Computed values

We ran PBEsol at r²SCAN's lattice on the C–Sn complex (C_Si–Sn_Si) in alpha-quartz SiO2 (P3221) (charge +1, C1 symmetry, local vibrational mode: the highest of 2) (remark: its lab check passed, but had no case like this) and found that its harmonic frequency is 1516 cm-1.